crystal, space group, case, theory, remark, result
MgFePd6, "P4/mmm, No. 123", +2% biaxial strain in the (001) plane, DFT-HSE06, -, density of states within about 0.2 eV of the Fermi level 0.406 states/eV per atom; spin polarisation near the Fermi level -42.68 %; largest spin moment on one atom 3.691 μB
Hf2TaNiSi4, "Pmm2, No. 25", -, MS2, -, density of states within about 0.2 eV of the Fermi level 0.505 states/eV per atom
Hf3S5Te, "P3m1, No. 156", +1.5% shear strain between [11-20] and [0001], rev-vdW-DF2, -, density of states within about 0.2 eV of the Fermi level 0.211 states/eV per atom; energy relative to the unstrained cell 0.184 meV/atom; shear stress 0.175 GPa
HgSbTe2, Amm2, -, DFT-r2SCAN, -, density of states within about 0.2 eV of the Fermi level 0.403 states/eV per atom; mean Fermi velocity 8.066 10⁵ m/s
ScV2, "P6/mmm, No. 191", -, rSCAN, -, density of states within about 0.2 eV of the Fermi level 0.818 states/eV per atom; mean Fermi velocity 3.177 10⁵ m/s
Sc5As4S, "I4/mmm, No. 139", -, DFT-PBEsol, -, density of states within about 0.2 eV of the Fermi level 0.235 states/eV per atom; shear modulus (Hill average) 61.80 GPa; Young's modulus (Hill average) 152.5 GPa; elastic constant C11 170.7 GPa; elastic constant C12 82.95 GPa; elastic constant C13 31.60 GPa
Mn2Au3, I4/mmm, +2% biaxial strain in the (001) plane, DFT-PBEsol, -, "density of states within about 0.2 eV of the Fermi level 0.437 states/eV per atom; spin polarisation near the Fermi level -26.63 %; largest spin moment on one atom 3.820 μB; orbital moment of the most magnetic element -0.008 μB; energy relative to the unstrained cell 6.633 meV/atom; mean in-plane stress, positive in tension 3.400 GPa"
Cd3SeTe2, "I4/mmm, No. 139", -, DFT-r2SCAN, -, density of states within about 0.2 eV of the Fermi level 0.306 states/eV per atom
HfZrTaSe6, "Cm, No. 8", on the lattice of HfZrTaS6, vdW-DF-C09, -, density of states within about 0.2 eV of the Fermi level 0.315 states/eV per atom
SrCaIrPtSn4, Amm2, +1% biaxial strain in the (001) plane, DFT-PBEsol, -, "density of states within about 0.2 eV of the Fermi level 0.388 states/eV per atom; energy relative to the unstrained cell 2.486 meV/atom; mean in-plane stress, positive in tension 1.658 GPa"
MnCu4Al5, P4/mmm, -, DFT (LDA), -, density of states within about 0.2 eV of the Fermi level 0.359 states/eV per atom; spin polarisation near the Fermi level -39.63 %; largest spin moment on one atom 0.969 μB
HfSnS2Se2, "C2/m, No. 12", -, DFT (LDA), -, density of states within about 0.2 eV of the Fermi level 0.185 states/eV per atom
NiCo2Ge2, "P4/mbm, No. 127", -, DFT (LDA), -, density of states within about 0.2 eV of the Fermi level 0.695 states/eV per atom
CeRu2CP, Cmcm, +1.5% biaxial strain in the (001) plane, DFT-PBEsol, "doubtful: the average over energy may be far from the value at the Fermi level itself, and can even change the other way", density of states within about 0.2 eV of the Fermi level 1.236 states/eV per atom
EuAgAl3, I4mm, -, HSEsol, -, density of states within about 0.2 eV of the Fermi level 0.355 states/eV per atom; spin polarisation near the Fermi level 6.98 %; largest spin moment on one atom 6.910 μB
AgAu2InSn2, "P-4m2, No. 115", -, DFT-r2SCAN, -, density of states within about 0.2 eV of the Fermi level 0.316 states/eV per atom
IrSn2, Fm-3m, +1.6% biaxial strain in the (001) plane, DFT-r2SCAN, -, "density of states within about 0.2 eV of the Fermi level 0.415 states/eV per atom; mean Fermi velocity 7.770 10⁵ m/s; energy relative to the unstrained cell 5.327 meV/atom; mean in-plane stress, positive in tension 2.643 GPa"
ScPt5, "P6/mmm, No. 191", -, DFT-PBEsol, -, density of states within about 0.2 eV of the Fermi level 0.767 states/eV per atom
ZrBi2Sb, "Cmc21, No. 36", -, DFT-PBEsol, -, density of states within about 0.2 eV of the Fermi level 0.483 states/eV per atom; shear modulus (Hill average) 40.26 GPa; Young's modulus (Hill average) 102.2 GPa; Poisson's ratio (Hill average) 0.270; longitudinal speed of sound in a polycrystal 3.567 km/s; transverse speed of sound in a polycrystal 2.003 km/s
Ba2Pd3O5, "Cmmm, No. 65", at 20 GPa, DFT-PBEsol, -, density of states within about 0.2 eV of the Fermi level 0.546 states/eV per atom
Ni2MoS2Se4, "P3m1, No. 156", -, DFT (LDA), -, density of states within about 0.2 eV of the Fermi level 0.402 states/eV per atom
Ag, "Fm-3m, No. 225", +0.75% biaxial strain in the (110) plane, DFT-HSE06, -, "density of states within about 0.2 eV of the Fermi level 0.238 states/eV per atom; mean Fermi velocity 16.07 10⁵ m/s; energy relative to the unstrained cell 0.106 meV/atom; mean in-plane stress, positive in tension 0.528 GPa"
In3AlN2As2, "Cm, No. 8", -, DFT-r2SCAN, -, density of states within about 0.2 eV of the Fermi level 0.120 states/eV per atom
Cs3In3As2, R-3m, -, DFT-r2SCAN, "doubtful: the average over energy may be far from the value at the Fermi level itself, and can even change the other way", density of states within about 0.2 eV of the Fermi level 1.150 states/eV per atom